DFT results

## a-SiO$_2$ (4.1 OH/nm²), butyltrihydroxysilane adsorbed, in-plane cell area 1.45 nm²
HSE06-D3(BJ)//r2SCAN+rVV10 results
remark: not checked against measurements; one patch of a glass that a learned potential made; the slab has a lower form
molecular ΔE$_{ads}$ (negative for binding): -1.47 eV

## clean (110) surface of molybdenum, tetrakis(dimethylamido)molybdenum adsorbed on a full inhibitor layer of (dimethylamino)trimethylsilane (bound by SiMe3(NMe2) → SiC5H14N* + ½ H2; 2.0 per nm²), less one molecule per cell,, in-plane cell area 1.54 nm²
r2SCAN+rVV10 results
remark: not checked against measurements
molecular ΔE$_{ads}$ (negative for binding): -3.10 eV

## amorphous Si$_3$N$_4$ surface with 4.3 NH$_2$ nm⁻² and 4.3 NH nm⁻², MoO2Cl2 adsorbed on a full inhibitor layer of pinacolborane (bound by HBpin + H* → BC6H12O2* + H2; 1.7 per nm²), in-plane cell area 1.16 nm²
optB88-vdW//r2SCAN+rVV10 results
remark: not checked against measurements; one patch of a glass that a learned potential made; the slab has a lower form
molecular ΔE$_{ads}$ (negative for binding): -0.88 eV

## TiN(111) with θ(O) = 1 at the next N sites and θ(H) = 1/3 on top of the O, (cyclopentadienyl)trimethoxohafnium adsorbed, in-plane cell area 0.93 nm²
optB88-vdW//r2SCAN+rVV10 results
remark: not checked against measurements; crowded by its periodic images
molecular ΔE$_{ads}$ (negative for binding): -1.67 eV

## bare W(110), tetrakis(dimethylamido)hafnium adsorbed on a full inhibitor layer of ethanol (bound by EtOH → C2H5O* + ½ H2; 6.7 per nm²), 1.48 nm² cell
r2SCAN+rVV10 results
remark: not checked against measurements
molecular ΔE$_{ads}$ (negative for binding): -0.73 eV

## clean (0001) surface of ruthenium, bis(cyclopentadienyl)ruthenium adsorbed on a full inhibitor layer of butylphosphonic acid (bound by BuPO3H2 → PC4H10O3* + ½ H2; 5.7 per nm²), less one molecule per cell,, in-plane cell area 1.57 nm²
optB88-vdW//r2SCAN+rVV10 results
remark: not checked against measurements; the reference layer relaxed to a lower form
molecular ΔE$_{ads}$ (negative for binding): -0.65 eV

## Si0.5Ge0.5(100)-(2×1), with one H on each dimer atom, BCl3 adsorbed, 1.22 nm² cell
rev-vdW-DF2//r2SCAN+rVV10 results
remark: not checked against measurements; one random arrangement of the alloy
molecular ΔE$_{ads}$ (negative for binding): -0.27 eV

## a-Al$_2$O$_3$ (7.2 OH/nm²), bis(tert-butylimido)bis(dimethylamido)molybdenum adsorbed on a full inhibitor layer of (dimethylamino)trimethylsilane (bound by SiMe3(NMe2) + H* → SiC3H9* + C2H7N; 2.7 per nm²), in-plane cell area 1.11 nm²
HSE06-D3(BJ)//r2SCAN+rVV10 results
remark: not checked against measurements; crowded by its periodic images; one patch of a glass that a learned potential made; the slab has a lower form
molecular ΔE$_{ads}$ (negative for binding): -1.00 eV